DFT results

transition-state theory on optB88-vdW//r2SCAN+rVV10 (no better than guessing on published processes) gives the initial uptake of MoF6 with no inhibitor on bare Mo(110) versus hydroxylated rutile SnO2(110), with 4.7 terminal OH and 4.7 bridging OH per nm² (precursor at 10 Pa) (remark: r2SCAN+rVV10 missed its lab check on sticking probabilities; first steps on ideal surfaces, not a film's selectivity; this approach missed its lab check on selectivity; uptake on Mo(110) may be too high) a log10(R_Mo(110)/R_SnO2) for uptake at 250 °C of 2.4, a log10(R_Mo(110)/R_SnO2) for uptake at 400 °C of 2.9 and a log10(R_Mo(110)/R_SnO2) for uptake at 550 °C of 3.2.